First-principles data

PET-OMAD-S (machine-learned potential) predicts that ZrNb2CN2 (P3m1) has a V/N of 11.1 A^3/atom.
MACE-MPA-0 (machine-learned potential) predicts that Fe2CoPd3Ni2 (Pmmm) has a V/N of 13.1 A^3/atom.